First-principles data

| Formula | Space group | Theory | Heat of formation [eV per atom] |
|---|---|---|---|
| LaSnSbO6 | P312 | r2SCAN | -2.35 |
| CoCrO3 | R-3 | r²SCAN+U | -1.77 |